Calculated properties

Ga₅PAs₄ (Imm2, no. 44) (biaxially strained by -1.5% in the (001) plane) was studied in r²SCAN, where its total energy per atom referenced to zero strain equals 4.348 meV atom⁻¹ and its mean in-plane normal stress in the tension-positive convention equals -2.050 GPa.

Within r2SCAN+D3(BJ), C₂₀H₁₆Br₂ (P-1, no. 2) (at 3 GPa) (remark: doubtful) is found to have a hole eff. mass (directional harmonic avg.) of 2.475 m0.

Within mBEEF, C₂N₂O₆S₂ (C2/c, no. 15) (at 6 GPa) is found to have a CBM effective mass of 2.91 m0.

Within PET-OMAD-S (machine-learned potential), Zr₆C (P-31m, no. 162) (remark: without LO-TO splitting) is found to have a maximum zone-center phonon frequency (no LO-TO splitting) of 544 1/cm.

Within PBEsol, BeHg2Se2Te (P3m1) is found to have a lowest zone-center optical phonon frequency (negative if imaginary) of 20.71 1/cm.

LiZrCoSi (F-43m, no. 216) (same cell size and shape as LiZrIrSi) was studied in PBEsol, where its hole eff. mass (directional harmonic avg.) equals 1.297 m0, its modulus of rigidity (Hill average) equals 56.79 GPa, its Young's modulus E in the Hill approximation equals 140.4 GPa, its elastic constant C11 equals 160.2 GPa and its elastic constant C12 equals 53.12 GPa.

Within MACE-MPA-0 (machine-learned potential), Sc6Zn7 (R-3m) is found to have an atomic volume of 18.3 Å3/atom.

Within HSE06, Zr₂Cu₃AgSi₄ (C222, no. 21) (remark: doubtful: it includes the strain energy of another functional's geometry) is found to have a formation enthalpy of -0.40 eV per atom.